DFT results

r²SCAN+D3(BJ) predicts that Ga3P2As (P-3m1) (remark: doubtful: it includes the strain energy of another functional's geometry) has a ΔEf of -0.1 eV per atom.

PBE+D3(BJ) predicts that ZrSnSe4 (P2/m) (+1.5% (100) biaxial strain) has a maximum first-shell Se–neighbour separation r_max of 2.816 Å and an ε⊥ (normal to the (100) plane) of -1.398 %.

PBEsol predicts that Ti3VO8 (C222) (-2% strain applied along the [100] axis) has a maximum site-projected spin moment of 0.841 μB, an energy relative to the unstrained structure of 2.321 meV atom⁻¹ and a uniaxial stress (tension positive) of -3.231 GPa.

LDA predicts that MgTiS3 (P1) (applied [100]–[010] shear of +2.25%) has an energy relative to the unstrained structure of 0.965 meV atom⁻¹ and a stress in shear of 0.756 GPa.